DFT results

At the r²SCAN molecular dynamics level, the recoil ejection of HfBr3 from the surface of amorphous HfO2 with 6.7 OH per nm², then modified (OH replaced by Br: 6.7 per nm²) (kick along the outward normal to the group HfBr3 as a whole with ligands that it shared with its neighbours, which has 2 Hf-O and 1 Br-Hf bonds to the surface and whose Hf lies 2.07 Å below the highest atom, 1.19 nm² cell at 0 K, one trajectory after a recoil of 10.58 eV) (remark: a learned potential made the glass) shows an angle between the HfBr3O velocity and the surface normal at the moment of escape of 14 degrees, an E_∥ of HfBr3O as it clears the surface of 0.15 eV, an internal kinetic energy of HfBr3O at the moment of escape of 0.28 eV, a slab kinetic energy as HfBr3O clears the surface of 1.44 eV and a displacement of the most displaced slab atom as the departing HfBr3O clears the surface of 0.81 Å.